Simulation summary

Zn2SnGeO6 (R3, rhombohedral), +2.25% biaxial strain in the (0001) plane | r2SCAN | avg. in-plane stress (+ = tension): 8.915 GPa
InGaS3 (P63/mmc, hexagonal) | MACE-MPA-0 (machine-learned potential) | E_f: -0.51 eV/atom